DFT results

polar orthorhombic (Pca21) ZrO2 with Gd on 6.25% of the cation sites and Nb on 6.25% of the cation sites, stress-free, one quasi-random Zr28Gd2Nb2O64 cell by r2SCAN+rVV10 (remark: not checked against measurements) -> a lattice parameter 5.281 Å, b-axis lattice constant 5.075 Å, c lattice parameter 5.097 Å
B3-type AlN with Dy at 4.17% cation-site occupancy, σ = 0, single SQS configuration, Al$_{46}$Dy$_{2}$N$_{48}$ by GGA-PBEsol (remark: not checked against measurements) -> a lattice parameter 4.412 Å